Calculated properties

crystal; space group; system; method; E_surf [J m-2]
TiWN; I41md, no. 109; (110) surface, film thickness 6.0 Å; DFT (r2SCAN); 3.04